Calculated properties

dissociation step AlH3(N(CH3)3)(ad) → AlH3(ad) + N(CH3)3(ad) on the W(110) slab
functional: harmonic transition-state theory on r²SCAN+rVV10//rev-vdW-DF2
remark: the same calculation in rev-vdW-DF2 missed its lab check on barriers; the barrier may be too low, as DFT didn't follow the whole path; it probably has a faster way to split
log10 of the forward rate constant in s⁻¹ at 200 °C: -2.6
log10 of the forward rate constant in s⁻¹ at 300 °C: 0.2
log10 of the forward rate constant in s⁻¹ at 400 °C: 2.1
log10 of the backward rate constant in site⁻¹ s⁻¹ at 300 °C and unit coverages: 4.5
log10 of the probability of reaction per surface impingement from the gas at 300 °C: 0.0